Simulation summary

According to PBE+D4, orthorhombic ZnMgO₂ (Pmn2₁) has a computed band gap of 1.81 eV. In the lab, Mg0.5Zn0.5O (alloy) shows a band gap of 4.5 eV (film).
According to PBEsol, tetragonal GaInTe₅ (I4̄) (remark: doubtful) has an electron band mass of 0.18 m₀.
According to HSEsol, the (001) surface of AgReO4 (I41/a) (5.8 Å film) has a computed lowest direct bandgap of 4.014 eV.
According to PBE, Mg incorporated on the In sublattice (Mg_In) in tetragonal AlGaIn₂Sb₄ (P4̄2m) (Mg doping level: 25%) has a lattice parameter a of 6.377 Å, a c lattice constant of 6.466 Å, a mean dopant–neighbour distance over the 4 closest atoms of 2.786 Å and a change in cell volume per atom of -1.073 %.